{"formula": "Engel's salt (KMgH₉C₂O₁₀)", "xc": "PBE0", "average volume per atom [Å^3/atom]": 9}
{"formula": "C14 Be₂Cr", "xc": "DFT-r2SCAN", "bulk modulus K [GPa]": 123}
{"formula": "ZrCuKTe₃", "sg": "Cmcm", "xc": "DFT-PBE", "mass density [g/cc]": 5.26, "decomposition energy ΔEd (compound minus competing phases) [meV per atom]": -28, "crystal binding energy relative to isolated atoms [eV atom⁻¹]": 3.77, "density of states at the Fermi level [per eV per atom]": 0.10}
{"formula": "Ag2MnO3", "sg": "C2/m", "xc": "DFT-PBE", "average volume per atom [Å^3/atom]": 13}
{"formula": "Li2AuSn", "sg": "F-43m", "xc": "DFT-r2SCAN", "modulus of elasticity in shear [GPa]": 28, "Young modulus [GPa]": 73}
{"formula": "BaUO4", "sg": "R-3m", "xc": "DFT-r2SCAN", "average volume per atom [Å^3/atom]": 15}
{"formula": "FeMnNaF₈", "sg": "Imm2", "xc": "DFT-PBE", "magnetization M [μ_B/atom]": 0.2}
{"formula": "Cr₂VO₆H₃", "sg": "Pmn2₁", "xc": "r2SCAN+U+rVV10", "average volume per atom [Å^3/atom]": 8}